Computed values

Au2 Bi1 Na4 P1 (Amm2) was studied in HSE06 hybrid DFT, where its D_calc equals 6.134 g cm⁻³, its nearest-neighbor distance averaged over all atoms equals 2.784 angstrom, its unit-cell parameter a equals 5.859 angstrom, its b equals 9.114 angstrom, its c lattice constant equals 7.360 angstrom and its mean distance d_avg of the 2 nearest atoms from the Bi site equals 2.768 angstrom. Ca1 Mg1 O8 Ti4 (Amm2) was studied in r2SCAN meta-GGA, where its D_calc equals 4.454 g cm⁻³, its nearest-neighbor distance averaged over all atoms equals 2.036 angstrom, its unit-cell parameter a equals 10.00 angstrom, its b equals 2.964 angstrom, its c lattice constant equals 9.655 angstrom and its average distance from Ca to its 6 nearest neighbors equals 2.333 angstrom. SrSnCl6 (Fm-3m) was studied in HSE06 hybrid DFT, where its D_calc equals 2.300 g cm⁻³, its nearest-neighbor distance averaged over all atoms equals 2.493 angstrom, its unit-cell parameter a equals 10.66 angstrom and its mean first-shell distance ⟨R⟩ for the Cl site equals 2.436 angstrom. Au1 Ga3 Ge2 Mg3 (P-62m) was studied in r2SCAN meta-GGA, where its D_calc equals 6.331 g cm⁻³, its nearest-neighbor distance averaged over all atoms equals 2.648 angstrom, its unit-cell parameter a equals 6.802 angstrom, its c lattice constant equals 4.086 angstrom and its mean distance d_avg of the 9 nearest atoms from the Au site equals 2.702 angstrom. Within r2SCAN meta-GGA, Ga2 In5 N7 (I-4m2) is found to have a D_calc of 6.734 g cm⁻³, a nearest-neighbor distance averaged over all atoms of 2.081 angstrom, a unit-cell parameter a of 3.420 angstrom, a c lattice constant of 34.22 angstrom and a mean distance d_avg of the 4 nearest atoms from the N site of 2.105 angstrom. Au2 Nb1 (Immm) was studied in r2SCAN meta-GGA, where its D_calc equals 15.62 g cm⁻³, its nearest-neighbor distance averaged over all atoms equals 2.826 angstrom, its unit-cell parameter a equals 2.916 angstrom, its b equals 4.167 angstrom, its c lattice constant equals 8.516 angstrom and its mean distance d_avg of the 12 nearest atoms from the Au site equals 2.902 angstrom. Bi2 Br1 I1 Zn4 (I-4) was studied in r2SCAN meta-GGA, where its D_calc equals 5.881 g cm⁻³, its nearest-neighbor distance averaged over all atoms equals 2.682 angstrom, its unit-cell parameter a equals 6.233 angstrom, its c lattice constant equals 12.88 angstrom and its mean distance d_avg of the 4 nearest atoms from the Bi site equals 2.635 angstrom. Within r2SCAN meta-GGA, Ga1 In3 N2 Sb2 (C2/m) is found to have a D_calc of 7.029 g cm⁻³, a nearest-neighbor distance averaged over all atoms of 2.459 angstrom, a unit-cell parameter a of 12.87 angstrom, a b of 3.635 angstrom, a c lattice constant of 7.214 angstrom and a conventional unit cell angle β of 106.2 °. Within r2SCAN meta-GGA, Br2 Li1 O4 Sb3 (Amm2) is found to have a D_calc of 5.614 g cm⁻³, a nearest-neighbor distance averaged over all atoms of 2.356 angstrom, a unit-cell parameter a of 5.343 angstrom, a b of 5.354 angstrom, a c lattice constant of 12.33 angstrom and a mean first-shell distance ⟨R⟩ for the Br site of 3.592 angstrom. As2 Ga1 In5 N4 (P1) was studied in r2SCAN meta-GGA, where its D_calc equals 6.468 g cm⁻³, its nearest-neighbor distance averaged over all atoms equals 2.170 angstrom, its unit-cell parameter a equals 6.388 angstrom, its b equals 6.392 angstrom, its c lattice constant equals 6.468 angstrom and its average distance from In to its 2 nearest neighbors equals 2.190 angstrom. Within r2SCAN meta-GGA, AgCuAl2S4 (I-42m) is found to have a D_calc of 3.735 g cm⁻³, a nearest-neighbor distance averaged over all atoms of 2.310 angstrom, a unit-cell parameter a of 5.302 angstrom, a c lattice constant of 11.19 angstrom and a mean distance d_avg of the 4 nearest atoms from the S site of 2.343 angstrom. Within r2SCAN meta-GGA, Au2 Ta1 Ti3 (Amm2) is found to have a D_calc of 11.65 g cm⁻³, a nearest-neighbor distance averaged over all atoms of 2.856 angstrom, a unit-cell parameter a of 4.098 angstrom, a b of 4.104 angstrom, a c lattice constant of 12.17 angstrom and a mean distance d_avg of the 14 nearest atoms from the Ti site of 3.053 angstrom. Within r2SCAN meta-GGA, Ga4 N1 P1 Sb2 (Amm2) is found to have a D_calc of 5.443 g cm⁻³, a nearest-neighbor distance averaged over all atoms of 2.259 angstrom, a unit-cell parameter a of 3.954 angstrom, a b of 7.697 angstrom, a c lattice constant of 11.38 angstrom and a mean first-shell distance ⟨R⟩ for the Ga site of 2.283 angstrom. Within r2SCAN meta-GGA, O2 Ti1 (Pmmn) is found to have a D_calc of 3.865 g cm⁻³, a nearest-neighbor distance averaged over all atoms of 1.864 angstrom, a unit-cell parameter a of 3.019 angstrom and a b of 3.715 angstrom. In the lab, O2 Ti1 (tetragonal 4/mmm) shows a density of 4.25 g/cm³ (single crystal). Within r2SCAN meta-GGA, CuAg3Zn4 (P4/mmm) is found to have a D_calc of 9.135 g cm⁻³, a nearest-neighbor distance averaged over all atoms of 2.658 angstrom, a unit-cell parameter a of 2.980 angstrom and a mean distance d_avg of the 12 nearest atoms from the Cu site of 2.680 angstrom. Al2 Bi1 Sb1 Te4 (P2/m) was studied in r2SCAN meta-GGA, where its D_calc equals 6.541 g cm⁻³, its nearest-neighbor distance averaged over all atoms equals 2.983 angstrom, its unit-cell parameter a equals 7.264 angstrom, its b equals 4.185 angstrom, its c lattice constant equals 7.855 angstrom and its conventional unit cell angle β equals 107.9 °.